Computed values

| Crystal | System | Theory | Remark | Result |
|---|---|---|---|---|
| V_Ga-H complex near the interface of Al₂O₃ on As-terminated In₀.₅Ga₀.₅As(001) | 5.4 Å into the In0.5Ga0.5As from interface 1, the upper As-terminated (001) face of In0.5Ga0.5As against Al2O3 | r2SCAN meta-GGA | one site in one model; includes a wider rearrangement of the stack; the same calculation in HSE06 missed its lab check | thermodynamic charge-state transition energy (0/-2) from the valence band top of In₀.₅Ga₀.₅As 0.03 eV |
| In_P near the interface of pseudomorphic In₀.₅Ga₀.₅As on InP(001) | 5.2 Å into the InP from interface 1, at a site bonded to 4 In | r2SCAN meta-GGA | one site in one model; one charge is only metastable; not converged with the cell's size; the same calculation in HSE06 missed its lab check | thermodynamic charge-state transition energy (+2/+1) from the valence band top of In₀.₅Ga₀.₅As -0.31 eV |